* atomic Br coadsorbed with 5.3 preadsorbed I atoms per nm² on Mo(110), 1.12 nm² cell: r2SCAN+rVV10//rev-vdW-DF2 (remark: the same calculation in rev-vdW-DF2 missed its lab check on clean surfaces; the layer rearranges into a higher form than its reference, and a lower one may exist) adsorption energy (negative if bound) -3.49 eV, change in adsorption energy from the clean surface (positive if weaker) 0.75 eV
* methylated amorphous SiO2 as a model for SiOCH, with 2.8 Si–CH3 nm⁻² and 1.4 OH nm⁻², reaction O-H* + Si(nPr)(OMe)3 → O-Si(nPr)(OMe)2* + MeOH (Si(nPr)(OMe)3 = trimethoxy(propyl)silane), 1.45 nm² cell, gas at 10 Pa: transition-state theory on optB88-vdW//r2SCAN+rVV10 (remark: r2SCAN+rVV10 missed its lab check on sticking probabilities; one patch of a glass that a learned potential made; the saddle covers only part of the step; the slab may have a lower form) log10 of the net rate per site in s⁻¹, ignoring competing reactions (150 °C) -5.0, log10 of the net rate per site in s⁻¹, ignoring competing reactions (250 °C) -5.0, log10 of the net rate per site in s⁻¹, ignoring competing reactions (350 °C) -5.0, log10 of the net rate per site in s⁻¹, ignoring competing reactions (450 °C) -4.9
* O vacancy occupied by a single H atom in a-Ga2O3, mean over sites: HSE06 (relaxed in HSE06) (remark: a learned potential made the glass; not checked against measurements; the RPA puts such levels lower in energy) transition level below conduction band (+1/-1) -0.03 eV, transition level below conduction band (+1/-1, after any downhill hop at each charge) -0.09 eV
* Hf(OEt)4 adsorbed on W(110), with half a layer of O in threefold hollows (2×1), coverage 0.59 per nm², intact: r2SCAN+rVV10 net Bader charge on the adsorbate 0.12 e, work function change on adsorption -0.86 eV
* clean NiSi(010) slab (Miller indices referred to the Pnma cell with b shortest), Cl atom (in AlCl2; bonded to Al) of reacted AlMeCl2 (split into AlCl2 (on Ni and Si) and CH3 (on Si)), coverage 0.89 per nm²: r2SCAN ΔSCF on r2SCAN+rVV10 geometries (remark: not checked against measurements; the thin slab distorts; the surface is metastable, as it has a lower form; other products may be lower) core-level Cl 2p3/2 binding-energy shift (relative to Cl bonded to Al in gaseous AlMeCl2, after adding the adsorbate-free surface's work function) -2.77 eV, initial-state part of the Cl 2p3/2 shift (relative to Cl bonded to Al in gaseous AlMeCl2, after adding the adsorbate-free surface's work function) -0.64 eV, final-state (screening) part of the Cl 2p3/2 shift (relative to Cl bonded to Al in gaseous AlMeCl2, after adding the adsorbate-free surface's work function) -2.13 eV
* the gas-phase dissociative electron attachment e⁻ + VO(OMe) → VO⁻ + OCH3: ωB97M-V//ωB97X-D3(BJ) (remark: not checked against measurements) thermochemical threshold energy at 0 K 2.87 eV
* the reaction CH3CH* → CH3* + CH* on Co/Si-terminated CoSi(100): harmonic transition-state theory on r2SCAN+rVV10//rev-vdW-DF2 (remark: the same calculation in rev-vdW-DF2 missed its lab check on barriers; the slab's lower magnetic state isn't used) log10 of the forward rate constant in s⁻¹ (200 °C) 0.7, log10 of the forward rate constant in s⁻¹ (300 °C) 2.9, log10 of the forward rate constant in s⁻¹ (400 °C) 4.6, log10 of the backward rate constant in s⁻¹ (300 °C, per site at unit coverages) 2.5
* dissociative attachment process e + NbOCl2 → O + NbCl2⁻ in the gas phase: CCSD(T)//ωB97X-D3(BJ) (remark: not checked against measurements; some of this molecule's thresholds have a large triples correction; a ground state's spin is unsure) thermochemical threshold energy at 0 K 6.08 eV
* an O vacancy near the interface of amorphous HfO2 on amorphous Al2O3, 0.9 Å into the amorphous HfO2 from interface 1, total charge +2, reaction: H in the O vacancy + H on a nearby anion → the vacancy + H2: r²SCAN (remark: one path at one site in one model; may include a change elsewhere in the stack; not checked against measurements) forward barrier 1.10 eV
* 2H-MoTe2 (P63/mmc), interstitial P: HSE06 distance from the P atom to its nearest neighbour, Mo (charge +1) 2.29 Å, distance from the P atom to its nearest neighbour, Mo (charge 0) 2.30 Å
* Si0.5Ge0.5(100)-(2×1) with one F per dimer atom, etch step (*Ge)2(*GeF)SiF + HF(g) → (*Ge)2SiF2 + *GeHF (HF breaking the Si-Ge dimer bond), at a site where one Si atom starts bonded to F at 1.59, Ge at 2.38, Ge at 2.39, Ge at 2.46 Å, 1.22 nm² cell: HSE06-D3(BJ)//r2SCAN+rVV10 (remark: r2SCAN+rVV10 missed its lab check on barriers; one random arrangement of the alloy) activation barrier (from the adsorbed state) 1.36 eV, transition-state energy (relative to the separated reactants) 1.04 eV, reverse barrier 2.49 eV
* a-HfO2 with an OH site density of 6.7 sites/nm², reaction O-H* + HfCp(NMe2)3 → O-Hf(C5H5)(NMe2)2* + HNMe2 (HfCp(NMe2)3 = (cyclopentadienyl)tris(dimethylamido)hafnium) at a full inhibitor layer of butylphosphonic acid (bound by BuPO3H2 + OH* → PC4H10O3* + H2O; 3.3 per nm²), less one molecule per cell,, 1.19 nm² cell, gas at 10 Pa: transition-state theory on rev-vdW-DF2//r2SCAN+rVV10 (remark: not checked against measurements; from a constrained structure, not a true saddle; one patch of a glass that a learned potential made; with estimated vibrations) Arrhenius activation energy of the reaction from the adsorbed state (250 °C) 0.27 eV, log10 of the rate constant of the reaction from the adsorbed state in s⁻¹ (250 °C) 5.5, log10 of the reverse rate constant in s⁻¹ (250 °C) 12.3, log10 of the reaction probability per collision (250 °C) -4.5
* amorphous Si3N4 with 4.3 NH2 and 4.3 NH per nm², reaction Ru(tmm)(CO)3 → Ru(tmm)(CO)2* + CO (Ru(tmm)(CO)3 = tricarbonyl(trimethylenemethane)ruthenium) at a full inhibitor layer of 1,2,4-triazole (bound by triazole + NH2* → C2H2N3* + NH3; 3.4 per nm²), less one molecule per cell,, 1.16 nm² cell: rev-vdW-DF2//r2SCAN+rVV10 (remark: not checked against measurements; its edge-sharing tetrahedra may be unusually reactive; one patch of a glass that a learned potential made; the slab has a lower form) transition-state energy (relative to the separated reactants) 1.34 eV, activation barrier (from the adsorbed state) 2.03 eV, shift of the transition-state energy by the inhibitor (inhibited less uninhibited surface, each at its best site) 0.35 eV, reaction energy (from the separated reactants to the adsorbed products) 0.68 eV, reaction energy (from the separated reactants to the separated products) 0.89 eV
* gas-phase reaction ZrI4 + H2S → ZrI3(SH) + HI: transition-state theory on ωB97M-V//PBE0-D3(BJ) (remark: not checked against measurements; the barrier from the reactants' complex may be much higher) log10 of the rate per molecule in s⁻¹ under 100 Pa of the co-reactant (200 °C) -4.3, log10 of the rate per molecule in s⁻¹ under 100 Pa of the co-reactant (300 °C) -2.9, log10 of the rate per molecule in s⁻¹ under 100 Pa of the co-reactant (400 °C) -1.9
* XeF2 adsorbed on 4H-SiC(0001), with one H on each top Si atom, coverage 1.02 per nm², intact: r2SCAN+rVV10 (remark: at best metastable, as a reacted form is lower in r2SCAN+rVV10) deformation energy of the surface 0.00 eV, deformation energy of the adsorbate 0.00 eV, interaction energy of the deformed adsorbate and surface -0.20 eV, nonlocal dispersion term of the adsorption energy -0.15 eV, zero-point energy change on adsorption 0.01 eV, highest harmonic wavenumber of the adsorbate 540 cm-1
* amorphous ternary oxide containing indium and gallium in a mole ratio of 1 to 1, O atom (bonded to 3 In and 1 Ga; 3.98 Å from the defect) at interstitial H (charge -1; as H on metal; nearest metals In at 1.7 Å, In at 2.0 Å, Ga at 3.2 Å, Ga at 3.5 Å and In at 3.5 Å): HSE06 on r2SCAN geometries (remark: such values missed their lab check; a learned potential made the glass; usually not the lowest form at this charge; includes a lasting rearrangement of the glass) quadrupole coupling C_Q of ¹⁷O -1.87 MHz